Computed values

According to r2SCAN+rVV10, the reaction [C2H3O2]* + HfCp2Cl2 → Cl* + [C2H3O2]Hf(C5H5)2Cl* (HfCp2Cl2 = dichlorobis(cyclopentadienyl)hafnium) at a full inhibitor layer of acetic acid (bound by AcOH + OH* → C2H3O2* + H2O; 6.7 per nm²), less one molecule per cell, on a-HfO₂ with an OH site density of 6.7 sites/nm² (simulation cell cross-section 1.19 nm²) (remark: not checked against measurements; an unconfirmed saddle; one patch of a glass that a learned potential made) has a transition-state energy (relative to the separated reactants) of 0.60 eV and an activation barrier (from the adsorbed state) of 1.36 eV.

At the r²SCAN level, B on Si's site next to a vacancy of C in 4H-SiC [P63mc] (on the hexagonal site of C and the quasi-cubic site of Si, net spin 0 μB at charge +1 and 1 μB at charge 0, in a metastable form at charge +1) (remark: such energies were too low in their lab check) shows a vertical emission energy if radiative (electron capture at charge +1) of 0.50 eV, a vertical photoionization energy (electron release from charge 0) of 1.40 eV, a vertical emission energy if radiative (hole capture at charge 0) of 1.21 eV and a vertical photoionization energy (hole release from charge +1) of 2.10 eV.

At the DD-r2SCAN level, the Hᵢ defect in zinc-blende AlAs [F4̄3m, #216] (minimum-energy configuration at every charge state) (remark: not checked against measurements) shows a lowest principal value of the elastic dipole (positive if it expands the crystal) (charge -1, Fermi level at the valence band top) of -2.2 eV, a middle principal value of the elastic dipole (positive if it expands the crystal) (charge -1, Fermi level at the valence band top) of 1.1 eV and a highest principal value of the elastic dipole (positive if it expands the crystal) (charge -1, Fermi level at the valence band top) of 2.0 eV.

According to r²SCAN, an H atom (neighbours In at 1.83 Å (which has 4 O), In at 1.98 Å (5 O); nearest O at 2.64 and 2.66 Å) at an O vacancy holding one H (charge +1; as H on metal; the missing O was bonded to 2 In and 1 Ga; nearest metals Ga at 1.9 Å, In at 2.0 Å, In at 2.1 Å, Ga at 3.4 Å and In at 3.6 Å) in amorphous In-Ga oxide (In:Ga = 2:1) (remark: such values missed their lab check, which had only other elements; a learned potential made the glass) has a quadrupole coupling C_Q of ²H of 0.072 MHz and a field-gradient asymmetry η of 0.12.